DFT results

- orthorhombic ScGdO3 [Pmm2, no. 25]: MACE-MPA-0 (machine-learned potential) lowest ω_opt(Γ) (< 0 if imaginary) -110.2 cm⁻¹
- orthorhombic Hf2Ti3C2N3 [Imm2, no. 44], +2% biaxial strain in the (001) plane: LAK DOS within ~0.2 eV of EF 0.327 states/eV per atom
- rhombohedral Ga3InP4 [R3m, no. 160], +3% biaxial strain in the (0001) plane, other dimensions held: hybrid DFT (HSE06) computed band gap Eg 1.64 eV
- trigonal AlGaB2N4 [P3m1, no. 156], -0.75% biaxial strain in the (0001) plane: DFT-PBEsol harmonic mean of the directional hole effective masses 1.091 m_0, elastic strain energy 1.819 meV atom⁻¹, average of the two in-plane principal stresses (tension taken as positive) -4.434 GPa
- beta-Ge3N4, -3.6% biaxial strain in the (0001) plane, other dimensions held: HSE06@PBE computed band gap Eg 4.34 eV
- monoclinic Cd3S2Se [Cm, no. 8], -2.25% biaxial strain in the (100) plane, other dimensions held: HSE06@PBE computed minimum vertical band gap 1.863 eV
- cubic AlNi2Mo [Fm-3m, no. 225]: DFT (LDA) DOS within ~0.2 eV of EF 0.829 states/eV per atom, average vF 3.264 10⁵ m/s
- alpha-Fe, -3.6% uniaxial strain along [001]: DFT-PBEsol DOS within ~0.2 eV of EF 0.960 states/eV per atom, average vF 4.119 10⁵ m/s, spin polarization near EF 43.20 %, max. atomic spin moment ms 2.071 μB, elastic strain energy 10.37 meV atom⁻¹, σ (uniaxial, tension positive) -8.483 GPa [expt.: unstrained Fe (Im-3m): ordered moment = 2.18 μB (for Fe, spin moment, 3d plus 4s, neutron diffraction)]